At the RPBE level, P solute atom in the Σ7 (321)/[1̄11] symmetric tilt GB in face-centred cubic Rh (one impurity atom per 0.81 nm²) (remark: the same calculation in r2SCAN missed its lab check) shows an E_seg,min (from a bulk Rh substitutional site, negative if bound) of -1.65 eV.